First-principles data

| Formula | Symmetry | Functional | Result |
|---|---|---|---|
| GeF₂ | P2₁2₁2₁ | r²SCAN+rVV10 | bulk modulus K 20 GPa |
| Sc10C3O8 | P-1 | r2SCAN | shear modulus G 122 GPa; Young's modulus 295 GPa |